Computed values

Calculations on orthorhombic gallium(III) selenide with r²SCAN + SOC (remark: The undoped crystal's own electrons and holes change the coefficient by 10 μV/K or more up to 10¹⁸ per cm³ at 900 K, and the second set's often at heavier doping and lower temperature too. Those values hang on the gap, and on giving electrons and holes the same relaxation time. r2SCAN usually makes a gap too narrow. HSE06 gives these bands a gap of 1.61 eV) yield an undoped Seebeck coefficient at 600 K of -580 uV/K and an undoped Seebeck coefficient at 900 K of -394 uV/K.

Calculations on MgCr5Se8 in F-43m (at 300 K) with r²SCAN yield a percentage ratio of third-order to harmonic forces under classical thermal sampling of 19, a four-phonon percentage of the total scattering rate of heat-carrying phonons of 8 and a tunnelling contribution as a percentage of thermal conductivity of 5.

With HSE06 + SOC, we obtain for holes in Hf2Pt2GaSb in I-42d a Seebeck coefficient (1e+18 cm⁻³ doping, 600 K) of 620 uV/K, a Seebeck coefficient (1e+19 cm⁻³ doping, 600 K) of 422 uV/K, a Seebeck coefficient (1e+20 cm⁻³ doping, 600 K) of 230 uV/K and a Seebeck coefficient (1e+21 cm⁻³ doping, 600 K) of 79 uV/K.

With r²SCAN, we obtain for KAl(BH4)4 in Fddd a mean onsite force constant of the potassium atoms of 22 N/m, a mean onsite force constant of the aluminum atoms of 234 N/m, a mean onsite force constant of the boron atoms of 513 N/m and a mean onsite force constant of the hydrogen atoms of 146 N/m.